In2Zn2Au4Sr3 (P-3m1) was studied in r2SCAN, where its 5d orbital population per Au atom (occupied states) equals 9.8, its occupied Au 5d band center relative to the Fermi level equals -4.76 eV, its 3d orbital population per Zn atom (occupied states) equals 10, its occupied Zn 3d band center relative to the Fermi level equals -7.51 eV, its 5s orbital population per In atom (occupied states) equals 1.5 and its occupied In 5s band center relative to the Fermi level equals -5.18 eV. Within r2SCAN, SnMo3N (Pm-3m) is found to have an absorption cross section per unit volume of a small sphere in water from 400 to 700 nm of 10 μm²/μm³ and an absorption cross section per unit volume of a small sphere in water from 700 to 1350 nm of 3.2 μm²/μm³.